First-principles data

Formula, System, Functional, Remark, Relative energy ΔE referenced to AbbA BaB stacking [meV per unit cell], Interlayer separation measured between the facing planes of atoms [angstrom], "out-of-plane potential difference (top minus bottom, in vacuum) [mV]"
antiparallel bilayer of H-WTe2 on GaS with its upper layer shifted 5/6 of the cell's long diagonal from AbbA AcA stacking, "stacking letters from the bottom up, uppercase anions and lowercase cations, common strained lattice, AbbA BaB at a shift of 1/3", r2SCAN+rVV10, not checked against measurements, 48.27, 3.784, -17.4